Simulation summary

Crystal & Space group & System & Functional & Remark & DOS within ~0.4 eV of E_F [states/eV per atom] \\
\hline
InGa₂P₂Bi & P3m1, No. 156 & neutral antisite Bi on the Ga sublattice (next to 3 Bi and 1 P), 24-atom cell & DFT (PBEsol) & - & 0.149 \\
PdSe2 & Pa-3 & - & r2SCAN meta-GGA & - & 0.548 \\
TiMoS4 & P-6m2 & - & DFT-LDA & doubtful & 0.226 \\
β-molybdenum(IV) telluride & - & - & r2SCAN+rVV10 & - & 0.308 \\
AlGaSc₆C₂ & P4/mmm, No. 123 & neutral Sc vacancy (site 1 of 3), 30-atom cell & DFT (PBEsol) & - & 0.496 \\
Nb₂CN & R3̄m, No. 166 & neutral C vacancy, 28-atom cell & DFT (PBEsol) & - & 0.368 \\
delta′-dititanium nitride & - & - & DFT (PBEsol) & - & 0.468 \\
A15 IrV₃ & - & Mn at the Ir position, 1 in 8 & DFT-LDA & - & 0.772 \\
MoTiS₂Se₂ & P3m1, No. 156 & neutral S vacancy (next to 3 Ti), 24-atom cell & rev-vdW-DF2 & - & 0.278 \\
Mo₅Ge₃ & I4/mcm, No. 140 & - & r2SCAN meta-GGA & - & 0.610 \\
Ag5Pb2O6 & P-31m & neutral Pb-on-Ag antisite (6-fold site), 26-atom cell & SCAN & - & 0.174 \\
WLiO₃ & R3̄c, No. 167 & - & RPBE & - & 0.278 \\